Simulation summary

silicon (100)-(2×1) with a single hydrogen on each dimer atom, etch step (*Si)2(*SiH)SiH + H2O(g) → (*Si)2(*SiH)Si(OH) + H2(g) (H2O replacing H), 1.18 nm² cell / RPBE//r2SCAN+rVV10 (remark: not checked against measurements) / E_ads of the reactant prior to reaction (more negative = stronger binding) 0.11 eV / reaction energy at infinite separation of both reactants and products -0.39 eV / reaction energy to the adsorbed products, referenced to the separated reactants, excluding desorption -0.31 eV / E_des(product) -0.08 eV
amorphous Si3N4 with 4.3 NH2 and 4.3 NH per nm², etch step (*N)3SiF + HF(g) → (*N)2SiF2 + *NH (HF breaking the Si-N back bond), at the Si that starts bonded to F at 1.61, N at 1.74, N at 1.74 and N at 1.75 Å, whose 1.75 Å bond breaks, 1.16 nm² cell / r2SCAN+rVV10 (remark: not checked against measurements; one patch of a glass that a learned potential made; one site of one small amorphous model; the surface is metastable, as it has a lower form) / E_ads = E(surface + reactant) − E(surface) − E(reactant) -0.68 eV / reaction energy from separated reactants to product at the most favorable site found -1.25 eV
trimethylsilylated amorphous SiO₂ (2.1 OSi(CH3)3 nm⁻², 2.1 OH nm⁻²), etch step (*O)3Si(OH) + HCl(g) → (*O)2SiCl(OH) + *OH (HCl breaking the Si-O back bond), at the Si that starts bonded to O at 1.61, O at 1.61, O at 1.62 and O at 1.65 Å, whose 1.65 Å bond breaks, 1.45 nm² cell / rev-vdW-DF2//r2SCAN+rVV10 (remark: not checked against measurements; one patch of a glass that a learned potential made; one site of one small amorphous model; the reference surface relaxed to a lower form) / E_ads = E(surface + reactant) − E(surface) − E(reactant) -0.30 eV / E(product) − E(separated reactants) 1.37 eV / reaction energy from separated reactants to product at the most favorable site found -0.14 eV
otherwise H-saturated Ge(110), reaction H2O(g) → OH* + H* (dissociative adsorption) at two bonded surface atoms (bare Ge and bare Ge), 1.36 nm² cell / r2SCAN+rVV10 (remark: not checked against measurements) / adsorption energy before reaction, E(adsorbed) − E(separated) -0.71 eV / energy of the product relative to the separated reactants -1.45 eV
H-passivated Si(001)-(2×1), reaction SiH4(g) + H* → SiH3* + H2(g) (exchange with a surface group; the two bonds swap partners) at a surface Ge atom next to Si, 2.36 nm² cell / RPBE//r2SCAN+rVV10 (remark: not checked against measurements) / adsorption energy before reaction, E(adsorbed) − E(separated) 0.18 eV / E_rxn (separated products vs. separated reactants) -0.10 eV / reaction energy to the adsorbed product state, referenced to the separated reactants, before desorption -0.06 eV / energy required to desorb the gaseous product -0.04 eV
4H-SiC(112̄0) with H on all other sites, reaction SiH2Cl2(g) → SiHCl2* + H* (dissociative adsorption; SiHCl2 goes to the C atom and H to the Si atom) at two bonded surface atoms (bare Si and bare C), 1.07 nm² cell / rev-vdW-DF2//r2SCAN+rVV10 (remark: not checked against measurements) / adsorption energy before reaction, E(adsorbed) − E(separated) -0.46 eV / energy of the product relative to the separated reactants -2.32 eV